DFT results

When a layer of atomically adsorbed C on θ-CuAl2(101) terminated by both Al and Cu (1.41 nm² cell) is calculated with rev-vdW-DF2 (remark: not checked against measurements; the surface itself rearranges; lies above a mixture of thinner and denser layers in rev-vdW-DF2), the adsorbate formation energy averaged over the layer, 2.1 nm⁻², with chemical potentials set by CH4(g) and H2(g) is 2.08 eV, the adsorbate formation energy averaged over the layer, 4.3 nm⁻², with chemical potentials set by CH4(g) and H2(g) is 2.03 eV and the adsorbate formation energy averaged over the layer, 6.4 nm⁻², with chemical potentials set by CH4(g) and H2(g) is 2.04 eV.